First-principles data

SnPbCd₂SeTe₃ [Pm, no. 6] was studied in DFT (r2SCAN), where its energy of formation equals -0.45 eV per atom.